Calculations on gallium vanadate [Cmcm, #63] with r²SCAN with HSE06 band edges yield a p-type pinning level above the valence band edge of 1.55 eV and an n-type Fermi-level limit below the conduction band edge of 0.71 eV.
Calculations on vanadium pentoxide [C2/m, #12] with r²SCAN+rVV10 with HSE06 band edges yield a p-type pinning level above the valence band edge of 1.93 eV and an n-type Fermi-level limit below the conduction band edge of -0.55 eV.
Calculations on AsInTeZn [R3m, #160] with r²SCAN+rVV10 with HSE06 band edges yield a p-type pinning level above the valence band edge of 0.06 eV and an n-type Fermi-level limit below the conduction band edge of -0.11 eV.
Calculations on ordered In<sub>0.5</sub>Al<sub>0.5</sub>N [Pmc2<sub>1</sub>, #26] with r²SCAN with HSE06 band edges yield a p-type pinning level above the valence band edge of 0.06 eV and an n-type Fermi-level limit below the conduction band edge of -1.44 eV.
With r²SCAN with HSE06 band edges, we obtain for Ca<sub>4</sub>GeP<sub>4</sub> [P4<sub>2</sub>/nmc, #137] a p-type pinning level above the valence band edge of -0.04 eV and an n-type Fermi-level limit below the conduction band edge of -0.53 eV.
With r²SCAN with HSE06 band edges, we obtain for BaGaHSn [P3m1, #156] a p-type pinning level above the valence band edge of 0.15 eV and an n-type Fermi-level limit below the conduction band edge of 0.04 eV.
With r²SCAN with HSE06 band edges, we obtain for ε-bismuth oxide [Pccn, #56] a p-type pinning level above the valence band edge of 1.21 eV and an n-type Fermi-level limit below the conduction band edge of 0.55 eV.
With r²SCAN+rVV10 with HSE06 band edges, we obtain for ordered Mg<sub>0.25</sub>Hg<sub>0.5</sub>Cd<sub>0.25</sub>Te [I-42m, #121] a p-type pinning level above the valence band edge of 0.05 eV and an n-type Fermi-level limit below the conduction band edge of -0.09 eV.
Calculations on ilmenite magnesium metastannate with r²SCAN with HSE06 band edges yield a p-type pinning level above the valence band edge of 2.02 eV and an n-type Fermi-level limit below the conduction band edge of 0.06 eV.
Calculations on Cu<sub>2</sub>S<sub>3</sub>Si [Cmc2<sub>1</sub>, #36] with r²SCAN with HSE06 band edges yield a p-type pinning level above the valence band edge of -0.44 eV and an n-type Fermi-level limit below the conduction band edge of 1.15 eV.
Calculations on ordered Ga<sub>0.5</sub>Al<sub>0.5</sub>Sb [I-42d, #122] with r²SCAN+rVV10 with HSE06 band edges yield a p-type pinning level above the valence band edge of -0.67 eV and an n-type Fermi-level limit below the conduction band edge of 0.07 eV.
With r²SCAN with HSE06 band edges, we obtain for hexagonal barium titanate [P6<sub>3</sub>/mmc, #194] (remark: The perfect crystal gains by a distortion that a defect or a carrier set off in another calculation, so it is probably unstable at 0 K, and these numbers are for the undistorted form) a p-type pinning level above the valence band edge of 1.31 eV and an n-type Fermi-level limit below the conduction band edge of -0.79 eV.
Calculations on CaSb<sub>2</sub>Zn<sub>2</sub> [P-3m1, #164] with r²SCAN+rVV10 with HSE06 band edges yield a p-type pinning level above the valence band edge of -0.86 eV and an n-type Fermi-level limit below the conduction band edge of 0.08 eV.
Calculations on Ca<sub>2</sub>O<sub>6</sub>SbSc [P2<sub>1</sub>/c, #14] with r²SCAN with HSE06 band edges yield a p-type pinning level above the valence band edge of 1.57 eV and an n-type Fermi-level limit below the conduction band edge of 1.60 eV.
Calculations on Sr3P4 [Fdd2] with r²SCAN+rVV10 with HSE06 band edges yield a p-type pinning level above the valence band edge of -0.29 eV and an n-type Fermi-level limit below the conduction band edge of -0.48 eV.
With r²SCAN+rVV10 with HSE06 band edges, we obtain for KSb [P21/c] a p-type pinning level above the valence band edge of -0.56 eV.